Simulation summary

When La<sub>2</sub>Rh<sub>4</sub>Sn<sub>3</sub> [Cmce, orthorhombic] is calculated with DFT-r2SCAN, the perceptual lightness L* is 76, the CIELAB red-green coordinate a* is 0.00, the CIELAB yellow-blue coordinate b* is 4 and the C*<sub>ab</sub> is 4.
When ZrGa<sub>2</sub>Al [P4/mmm, tetragonal] is calculated with DFT-r2SCAN, the spectral width of the indefinite-permittivity range is 0.00 eV and the average interband ε₂ between 800 and 2500 nm is 28.
We ran DFT-r2SCAN on SrZn<sub>2</sub>Ge<sub>2</sub> [I4/mmm, tetragonal] and found that its density is 5.96 g/cc.
We ran DFT-r2SCAN on La5Sn13 [Immm] and found that its density of electronic states at ε<sub>F</sub> is 0.38 per eV per atom.